Calculated properties

rMS-RPBEl gives Hf3Co8Au (R3m) (remark: doubtful: it includes the strain energy of another functional's geometry) a formation energy per atom of -0.35 eV atom⁻¹.

HSE06 gives PbSrTi₂O₆ (P4/mmm) (at a pressure of 2 GPa) a calculated E_gap of 3.23 eV. Experiment gives Pb0.5Sr0.5TiO3 (alloy) an optical gap of 3.55 eV (film).

r2SCAN gives Cu2HgSiSeTe3 (P1) a mean atomic volume of 26.7 Å3/atom.

r2SCAN gives Na2NiH4 (I4/mmm) (remark: doubtful) a Voigt–Reuss–Hill shear modulus of 30.70 GPa, an E_VRH of 74.61 GPa, a stiffness matrix element C11 of 107.2 GPa, a stiffness matrix element C12 of 22.58 GPa, a polycrystalline Poisson's ratio ν (Hill average) of 0.215 and a polycrystalline longitudinal elastic wave velocity vl of 5.613 km s⁻¹.